formula & case & method & remark & result \\
\hline
Ge(111), with one H on each top Ge atom & etch step (*Ge)GeH2Cl + H2O(g) → *GeH + GeH2Cl(OH)(g) (H2O breaking the last Ge-Ge back bond), 1.25 nm² cell & transition-state theory on rev-vdW-DF2//r²SCAN+rVV10 & r2SCAN+rVV10 missed its lab check on barriers & log10 of the rate of crossing the barrier in s⁻¹ (from the gas at 1 Torr, per free site, 25 °C) -20.1; log10 of the rate of crossing the barrier in s⁻¹ (from the gas at 1 Torr, per free site, 250 °C) -10.7; log10 of the rate of crossing the barrier in s⁻¹ (from the gas at 1 Torr, per free site, 600 °C) -5.6; log10 of the rate constant of crossing the barrier in s⁻¹ (from the adsorbed state, 25 °C) -14.1; log10 of the rate constant of crossing the barrier in s⁻¹ (from the adsorbed state, 250 °C) -3.6 \\
fluorinated α-Al₂O₃(0001), θ(F) = 15.3 nm⁻² & ligand transfer F* + SiBr4 → Br* + SiFBr3, which hands Br to a top Al atom (originally bonded to 3 O and 3 F), simulation cell with a 1.37 nm² cross-section parallel to the surface & transition-state theory on HSE06-D3(BJ)//r²SCAN+rVV10 & r2SCAN+rVV10 missed its lab check on barriers; a higher saddle may lie on the way; a surface atom is also pulled from its site & log10 of the rate of crossing the barrier in s⁻¹ (from the gas at 1 Torr, per free site, 150 °C) -32.0; log10 of the rate of crossing the barrier in s⁻¹ (from the gas at 1 Torr, per free site, 250 °C) -25.6; log10 of the rate of crossing the barrier in s⁻¹ (from the gas at 1 Torr, per free site, 350 °C) -21.3; log10 of the rate constant of crossing the barrier in s⁻¹ (from the adsorbed state, 150 °C) -25.9; log10 of the rate constant of crossing the barrier in s⁻¹ (from the adsorbed state, 250 °C) -18.5; log10 of the rate constant of crossing the barrier in s⁻¹ (from the adsorbed state, 350 °C) -13.5 \\
SiO₂(101) surface (α-cristobalite) bearing 4.9 OH/nm² as single silanols & reaction O-SiH2Me* + O3 → O-SiH2(OOOMe)* (oxidant's insertion; following O-H* + SiH3Me → O-SiH2Me* + H2; the grafted Si is bonded to one O of the surface), cell cross-section 1.63 nm² parallel to the surface & transition-state theory on RPBE//r²SCAN+rVV10 & not checked against measurements; a lower path may exist; one determinant describes ozone poorly & log10 of the rate of crossing the barrier in s⁻¹ (from the gas at 1 Torr, per free site, 100 °C) -11.6; log10 of the rate of crossing the barrier in s⁻¹ (from the gas at 1 Torr, per free site, 200 °C) -8.9; log10 of the rate of crossing the barrier in s⁻¹ (from the gas at 1 Torr, per free site, 300 °C) -7.0; log10 of the rate of crossing the barrier in s⁻¹ (from the gas at 1 Torr, per free site, 400 °C) -5.7 \\
otherwise H-terminated diamond (110) surface & reaction PH3(g) → PH2* + H* (dissociative adsorption) at two bonded surface atoms (bare C and bare C), cell cross-section 1.07 nm² parallel to the surface & transition-state theory on HSE06-D3(BJ)//r²SCAN+rVV10 & r2SCAN+rVV10 missed its lab check on barriers & log10 of the rate of crossing the barrier in s⁻¹ (from the gas at 1 Torr, per free site, 700 °C) 3.7; log10 of the rate of crossing the barrier in s⁻¹ (from the gas at 1 Torr, per free site, 900 °C) 3.9; log10 of the rate of crossing the barrier in s⁻¹ (from the gas at 1 Torr, per free site, 1100 °C) 4.0; log10 of the rate constant of crossing the barrier in s⁻¹ (from the adsorbed state, 700 °C) 10.8 \\
amorphous-phase HfF₄ & ligand transfer F* + SiCl3(CH3) → Cl* + SiFCl2(CH3), which hands Cl to a top Hf atom (originally bonded to 6 F), simulation cell with a 1.39 nm² cross-section parallel to the surface & transition-state theory on ωB97M-V//r²SCAN+rVV10 & r2SCAN+rVV10 missed its lab check on barriers; one site of one small amorphous model & log10 of the rate of crossing the barrier in s⁻¹ (from the gas at 1 Torr, per free site, 150 °C) -1.2; log10 of the rate of crossing the barrier in s⁻¹ (from the gas at 1 Torr, per free site, 250 °C) -1.0; log10 of the rate of crossing the barrier in s⁻¹ (from the gas at 1 Torr, per free site, 350 °C) -0.9; log10 of the rate constant of crossing the barrier in s⁻¹ (from the adsorbed state, 150 °C) 4.5; log10 of the rate constant of crossing the barrier in s⁻¹ (from the adsorbed state, 250 °C) 5.9; log10 of the rate constant of crossing the barrier in s⁻¹ (from the adsorbed state, 350 °C) 6.9 \\
hydrogen-passivated Si(100)-2×1 surface with one H bonded to each dimer Si atom & reaction Si-H* + TaCl5 → Si-Cl* + TaHCl4 (ligand's swap with surface hydrogen), calculated in a cell of 1.18 square nanometers & transition-state theory on HSE06-D3(BJ)//r²SCAN+rVV10 & not checked against measurements & log10 of the rate of crossing the barrier in s⁻¹ (from the gas at 1 Torr, per free site, 200 °C) -0.8; log10 of the rate of crossing the barrier in s⁻¹ (from the gas at 1 Torr, per free site, 300 °C) -0.6; log10 of the rate of crossing the barrier in s⁻¹ (from the gas at 1 Torr, per free site, 400 °C) -0.4; log10 of the rate constant of crossing the barrier in s⁻¹ (from the adsorbed state, 100 °C) -1.5; log10 of the rate constant of crossing the barrier in s⁻¹ (from the adsorbed state, 200 °C) 1.4; log10 of the rate constant of crossing the barrier in s⁻¹ (from the adsorbed state, 300 °C) 3.3 \\
H-covered Ge(001)-2×1 & reaction GaCH3(g) + H* → GaH(CH3)* (insertion in a surface bond) at a surface Sn atom next to Ge, 2.56 nm² cell & transition-state theory on HSE06-D3(BJ)//r²SCAN+rVV10 with a ωB97M-V cluster correction & not checked against measurements & log10 of the rate of crossing the barrier in s⁻¹ (from the gas at 1 Torr, per free site, 300 °C) -3.5; log10 of the rate of crossing the barrier in s⁻¹ (from the gas at 1 Torr, per free site, 400 °C) -2.6; log10 of the rate of crossing the barrier in s⁻¹ (from the gas at 1 Torr, per free site, 500 °C) -2.0; log10 of the rate constant of crossing the barrier in s⁻¹ (from the adsorbed state, 300 °C) 3.9; log10 of the rate constant of crossing the barrier in s⁻¹ (from the adsorbed state, 400 °C) 5.1; log10 of the rate constant of crossing the barrier in s⁻¹ (from the adsorbed state, 500 °C) 6.0 \\
a-Si₃N₄ with 4.3 NH₂/nm² and 4.3 NH/nm² & etch step (*N)Si(OH)3 + H2O(g) → *NH + Si(OH)4(g) (H2O breaking the last Si-N back bond; once the site has reacted with 2 H2O), reaction site: Si, initial bonds to O: 1.63, 1.64 and 1.64 Å, to N: 1.71 Å, bond broken: 1.71 Å, cell area: 1.16 nm² & transition-state theory on HSE06-D3(BJ)//r²SCAN+rVV10 & r2SCAN+rVV10 missed its lab check on barriers; its edge-sharing tetrahedra may be unusually reactive; one patch of a glass that a learned potential made; one site of one small amorphous model; the surface is metastable, as it has a lower form & log10 of the rate of crossing the barrier in s⁻¹ (from the gas at 1 Torr, per free site, 25 °C) -15.9; log10 of the rate of crossing the barrier in s⁻¹ (from the gas at 1 Torr, per free site, 250 °C) -8.2; log10 of the rate of crossing the barrier in s⁻¹ (from the gas at 1 Torr, per free site, 600 °C) -4.0; log10 of the rate constant of crossing the barrier in s⁻¹ (from the adsorbed state, 25 °C) -14.3; log10 of the rate constant of crossing the barrier in s⁻¹ (from the adsorbed state, 250 °C) -2.8; log10 of the rate constant of crossing the barrier in s⁻¹ (from the adsorbed state, 600 °C) 3.4 \\
AlAs(110) (clean surface) & reaction H2S(g) → SH* + H* (dissociative adsorption; SH goes to the Al atom and H to the As atom) at two bonded surface atoms (bare Al and bare As), calculated in a cell of 1.36 square nanometers & transition-state theory on r²SCAN+rVV10 & this method missed its lab check on barriers & log10 of the rate of crossing the barrier in s⁻¹ (from the gas at 1 Torr, per free site, 400 °C) 4.1; log10 of the rate of crossing the barrier in s⁻¹ (from the gas at 1 Torr, per free site, 550 °C) 3.9; log10 of the rate of crossing the barrier in s⁻¹ (from the gas at 1 Torr, per free site, 700 °C) 3.8; log10 of the rate constant of crossing the barrier in s⁻¹ (from the adsorbed state, 400 °C) 7.2; log10 of the rate constant of crossing the barrier in s⁻¹ (from the adsorbed state, 550 °C) 8.3; log10 of the rate constant of crossing the barrier in s⁻¹ (from the adsorbed state, 700 °C) 9.1 \\
hydroxylated wurtzite ZnO(0001) (5.6 bridging OH nm⁻²) & reaction O-ZnMe* + H2O → O-Zn(OH)* + CH4 (co-reactant's ligand exchange; following O-H* + ZnMe2 → O-ZnMe* + CH4; the grafted Zn is bonded to one O and one OH of the surface), cell cross-section 1.08 nm² parallel to the surface & transition-state theory on ωB97M-V//r²SCAN+rVV10 & r2SCAN+rVV10 missed its lab check on barriers; a lower path may exist; the barrier may be largely the molecule's release from another site; the polar slab has an unscreened field & log10 of the rate of crossing the barrier in s⁻¹ (from the gas at 1 Torr, per free site, 200 °C) -1.8; log10 of the rate of crossing the barrier in s⁻¹ (from the gas at 1 Torr, per free site, 300 °C) -1.3; log10 of the rate of crossing the barrier in s⁻¹ (from the gas at 1 Torr, per free site, 400 °C) -0.9; log10 of the rate constant of crossing the barrier in s⁻¹ (from the adsorbed state, 100 °C) -4.9; log10 of the rate constant of crossing the barrier in s⁻¹ (from the adsorbed state, 200 °C) -1.2; log10 of the rate constant of crossing the barrier in s⁻¹ (from the adsorbed state, 300 °C) 1.3 \\
OH- and H-covered GaAs(110), each outermost Ga bearing one OH and each outermost As one H & reaction O-H* + TiCl4 → O-TiCl3* + HCl (first ligand exchange), cell cross-section 1.35 nm² parallel to the surface & transition-state theory on RPBE//r²SCAN+rVV10 & r2SCAN+rVV10 missed its lab check on barriers; a lower path may exist & log10 of the rate of crossing the barrier in s⁻¹ (from the gas at 1 Torr, per free site, 400 °C) -3.4 \\
hydroxylated monoclinic-phase HfO₂(1̄11) slab with 2.3 on-top OH, 2.3 bridging OH and 2.3 H₂O per nm² & reaction O-H* + InMe3 → O-InMe2* + CH4 (first ligand exchange), cell cross-section 1.31 nm² parallel to the surface & transition-state theory on ωB97M-V//r²SCAN+rVV10 & r2SCAN+rVV10 missed its lab check on barriers & log10 of the rate of crossing the barrier in s⁻¹ (from the gas at 1 Torr, per free site, 200 °C) 3.7; log10 of the rate of crossing the barrier in s⁻¹ (from the gas at 1 Torr, per free site, 300 °C) 3.0; log10 of the rate of crossing the barrier in s⁻¹ (from the gas at 1 Torr, per free site, 400 °C) 2.6 \\